Simulation summary

At the PBEsol level, the band of the rock of CH3 bonded to Si (mixed with the antisymmetric Si-C stretch of CH3 bonded to Si; the 2nd highest in wavenumber of 3 such; 2 modes per cell) at the reacting site before the step O-SiMe3* + Al2Me6 → O-Al2Me5* + SiMe4 (earlier: SiMe3(NMe2) binds at O-H and loses NMe2 as HNMe2) on (101) surface of α-cristobalite SiO2 with 4.9 Q³ silanols/nm² (1.6 nm² cell) (remark: not checked against measurements) shows an infrared intensity (per cell, field normal to the surface) of 0.2 km/mol.
According to PBEsol, the band of the bend of CH bonded to two C (mixed with the C-C stretch of CH bonded to two C; the 4th highest in wavenumber of 9 such; one mode per cell) at the reacting site after the step Si-H* + SiPh(OMe)3 → Si-SiPh(OMe)2* + MeOH on H-terminated Si(100)-(2×1) (one H per dimer atom) (1.2 nm² cell) (remark: not checked against measurements; the product may have lower forms) has an infrared intensity (per cell, field normal to the surface) of 0.5 km/mol.
According to PBEsol, the band of the bend of OH bonded to two Al (mixed with the Al-O stretch of O bonded to two Al and Zn; the 3rd highest in wavenumber of 4 such; 4 modes per cell) at the reacting site after the step O-SiMe3* + ZnEt2 → O-ZnEt* + SiMe3Et (earlier: SiMe3(NMe2) binds at O-H and loses NMe2 as HNMe2) on (0001)-oriented α-Al2O3 with a hydroxylated surface (15.3 bridging OH sites/nm²) (1.4 nm² cell) (remark: not checked against measurements; another conformer than in r2SCAN+rVV10; the product may have lower forms; less sure, as it couples to atoms that were held; rough, from few k-points) has an infrared intensity (per cell, summed over both in-plane directions) of 880 km/mol.
According to PBEsol, the band of the bend of OH bonded to Ga (the higher in wavenumber of 2 such; one mode per cell) at the reacting site before the step O-H* + Si(OEt)4 → O-Si(OEt)3* + EtOH on amorphous InGaZnO4 surface model (OH coverage = 6.9 nm⁻²) (1.2 nm² cell) (remark: not checked against measurements; one small patch, and a learned potential made the glass) has an infrared intensity (per cell, field normal to the surface) of 21 km/mol.
According to rev-vdW-DF2, the band of the antisymmetric N-H stretch of NH2 bonded to Si (the lower in wavenumber of 2 such; one mode per cell) at the reacting site before the step N-H* + SiMe3(NMe2) → N-SiMe3* + HNMe2 on amorphous Si3N4 with 4.3 NH2 and 4.3 NH per nm² (1.2 nm² cell) (remark: not checked against measurements; one small patch, and a learned potential made the glass) has an infrared intensity (per cell, field normal to the surface) of 0.7 km/mol.
At the r2SCAN+rVV10 level, the band of the rock of CH3 bonded to three Ru (the lower in wavenumber of 2 such; one mode per cell) at the reacting site before the step Me* + H* → CH4 (earlier: CH4 dissociates at a bond to H) on Ru(0001) (clean) (1.0 nm² cell) (remark: not checked against measurements) shows an infrared intensity (per cell, field normal to the surface) of 0.0 km/mol.